formula, symmetry, method, result
ZrTiO4, Pc, r²SCAN, largest e33 over all crystal orientations 0.70 C/m2; maximum longitudinal piezoelectric coefficient d33 3.7 pC/N; maximum piezoelectric voltage constant g33 14.2 mV m/N; largest shear component of the piezoelectric tensor dij 10.7 pC/N; hydrostatic charge constant (dh) 5.3 pC/N; maximum thickness-mode coupling k_t² for longitudinal bulk acoustic waves 0.6 %
NaBaOsH7, C2221, PBEsol, "largest e33 over all crystal orientations 0.41 C/m2; hydrostatic charge constant (dh) 0.0 pC/N; maximum thickness-mode coupling k_t² for longitudinal bulk acoustic waves 4.4 %; maximum e31,f 0.77 C/m2"
Zn(OH)F, Pmn21, r²SCAN, largest e33 over all crystal orientations 0.90 C/m2; maximum longitudinal piezoelectric coefficient d33 8.0 pC/N; maximum piezoelectric voltage constant g33 85.9 mV m/N; largest shear component of the piezoelectric tensor dij 13.9 pC/N; hydrostatic charge constant (dh) 4.0 pC/N; maximum thickness-mode coupling k_t² for longitudinal bulk acoustic waves 5.6 %
SrMgF4, No. 36, PBEsol, "largest e33 over all crystal orientations 0.96 C/m2; hydrostatic charge constant (dh) 1.7 pC/N; maximum thickness-mode coupling k_t² for longitudinal bulk acoustic waves 7.7 %; minimum principal piezoelectric strain coefficient for a field along the polar axis -1.7 pC/N; maximum thickness-shear electromechanical coupling coefficient k² 39.1 %; maximum e31,f 1.86 C/m2"
ordered Sn0.5Si0.5F3, No. 1, PBEsol, "largest e33 over all crystal orientations 1.55 C/m2; hydrostatic charge constant (dh) 74.2 pC/N; maximum thickness-mode coupling k_t² for longitudinal bulk acoustic waves 46.1 %; maximum thickness-shear electromechanical coupling coefficient k² 37.3 %; maximum e31,f 1.22 C/m2; maximum energy harvesting figure of merit e31,f²/ε 6.7 GPa"
Na2ZnSiS4, No. 7, PBEsol, "largest e33 over all crystal orientations 0.64 C/m2; maximum thickness-mode coupling k_t² for longitudinal bulk acoustic waves 9.9 %; maximum thickness-shear electromechanical coupling coefficient k² 20.1 %; maximum e31,f 0.94 C/m2; maximum energy harvesting figure of merit e31,f²/ε 10.4 GPa"
LuIn6P7S28, No. 82, r2SCAN+rVV10, "largest e33 over all crystal orientations 0.33 C/m2; maximum longitudinal piezoelectric coefficient d33 16.6 pC/N; maximum piezoelectric voltage constant g33 186.8 mV m/N; largest shear component of the piezoelectric tensor dij 56.9 pC/N; hydrostatic charge constant (dh) 0.0 pC/N; maximum e31,f 0.53 C/m2"
K6HgTe4, No. 186, r2SCAN+rVV10, "largest e33 over all crystal orientations 0.56 C/m2; maximum thickness-mode coupling k_t² for longitudinal bulk acoustic waves 27.0 %; maximum thickness-shear electromechanical coupling coefficient k² 36.5 %; maximum e31,f 0.85 C/m2"
Ga2O3, No. 9, PBEsol, largest e33 over all crystal orientations 2.19 C/m2; maximum longitudinal piezoelectric coefficient d33 21.9 pC/N; maximum piezoelectric voltage constant g33 114.8 mV m/N; largest shear component of the piezoelectric tensor dij 28.6 pC/N; hydrostatic charge constant (dh) 13.3 pC/N; maximum thickness-mode coupling k_t² for longitudinal bulk acoustic waves 17.2 %
NaMgCoH6, No. 216, PBEsol, largest e33 over all crystal orientations 1.02 C/m2; maximum longitudinal piezoelectric coefficient d33 13.7 pC/N; maximum piezoelectric voltage constant g33 97.0 mV m/N; largest shear component of the piezoelectric tensor dij 23.7 pC/N; hydrostatic charge constant (dh) 0.0 pC/N; maximum thickness-mode coupling k_t² for longitudinal bulk acoustic waves 7.6 %
Li2CdOCl2, Cmc21, r²SCAN, largest e33 over all crystal orientations 0.45 C/m2; maximum longitudinal piezoelectric coefficient d33 15.4 pC/N; maximum piezoelectric voltage constant g33 191.1 mV m/N; largest shear component of the piezoelectric tensor dij 30.5 pC/N; hydrostatic charge constant (dh) 7.3 pC/N; maximum thickness-mode coupling k_t² for longitudinal bulk acoustic waves 4.1 %
Sr3CdZn5O9, No. 9, r²SCAN, largest e33 over all crystal orientations 1.46 C/m2; maximum longitudinal piezoelectric coefficient d33 23.4 pC/N; maximum piezoelectric voltage constant g33 150.8 mV m/N; largest shear component of the piezoelectric tensor dij 33.4 pC/N; hydrostatic charge constant (dh) 2.5 pC/N; maximum thickness-mode coupling k_t² for longitudinal bulk acoustic waves 12.6 %
BeGeF4, No. 31, PBEsol, largest e33 over all crystal orientations 0.59 C/m2; maximum longitudinal piezoelectric coefficient d33 20.1 pC/N; maximum piezoelectric voltage constant g33 349.5 mV m/N; largest shear component of the piezoelectric tensor dij 37.4 pC/N; hydrostatic charge constant (dh) 19.8 pC/N; maximum thickness-mode coupling k_t² for longitudinal bulk acoustic waves 14.3 %
Ba2BiO2(AsO4), No. 36, PBEsol, largest e33 over all crystal orientations 0.36 C/m2; maximum longitudinal piezoelectric coefficient d33 3.1 pC/N; maximum piezoelectric voltage constant g33 27.2 mV m/N; largest shear component of the piezoelectric tensor dij 13.0 pC/N; hydrostatic charge constant (dh) 5.9 pC/N; maximum thickness-mode coupling k_t² for longitudinal bulk acoustic waves 0.8 %
BaNdO(BO3), No. 38, r²SCAN, largest e33 over all crystal orientations 1.09 C/m2; maximum longitudinal piezoelectric coefficient d33 11.8 pC/N; maximum piezoelectric voltage constant g33 55.4 mV m/N; largest shear component of the piezoelectric tensor dij 19.7 pC/N; hydrostatic charge constant (dh) 0.1 pC/N; maximum thickness-mode coupling k_t² for longitudinal bulk acoustic waves 3.7 %
CsTaB2O6, Pmn21, r²SCAN, "largest e33 over all crystal orientations 0.64 C/m2; maximum e31,f 1.05 C/m2; maximum piezoelectric voltage constant g33 99.9 mV m/N; maximum energy harvesting figure of merit e31,f²/ε 10.9 GPa"